Computed values

| compound | space group | system | theory | on-site force constant of Na along the softest direction [eV/Å²] | middle eigenvalue of the on-site force-constant matrix of Na [eV/Å²] | largest eigenvalue of the on-site force-constant matrix of Na [eV/Å²] |
|---|---|---|---|---|---|---|
| wurtzite ZnO | P63mc | Na on Zn's site, charge -1 | DFT-r2SCAN | 6.1 | 7.1 | 7.1 |